Computed values

According to DFT-PBEsol, Ir3 Pb2 Sn1 (R32) has an energy of formation of 0.13 eV per atom.
At the r2SCAN+D3(BJ) level, Cl1 Na1 O2 (C2/c) (remark: without LO-TO splitting) shows a top optical phonon of 845 cm⁻¹.
At the DFT (LDA) level, Al2 As1 In2 N2 P1 (Pmm2) shows a density of states within about 0.2 eV of the Fermi level of 0.179 states/eV per atom.
At the PET-MAD-S 1.6+D3(BJ) (machine-learned potential) level, LaAlSeS (Pm) shows an elastic Debye temperature of 321.0 K.